First-principles data

According to r²SCAN+rVV10, a substrate-free ZrO2 film with a thickness of 8 cation layers, cut parallel to the (110) plane of the polar Pca21 crystal (bulk P ∥ c, 1×2 cell, adsorbate-free) (remark: not checked against measurements) has a surface stress f along the 5.08 Å cell axis (f > 0 for tension) of -2.31 N/m, a diagonal component of the surface stress tensor perpendicular to the 5.08 Å lattice vector (tension taken as positive) of 0.76 N/m and an absolute value of the shear surface stress τxy with x parallel to the 5.08 Å lattice vector of 0.00 N/m.